Calculated properties

Compound  Space group  Theory  Bulk modulus [GPa]  observed
Mg2Pb  No. 225  r2SCAN+D4  43  bulk modulus 38.6 GPa
grossular (Ca3Al2Si3O12)  -  DFT-PBE  152  bulk modulus 170 GPa (298 K, adiabatic)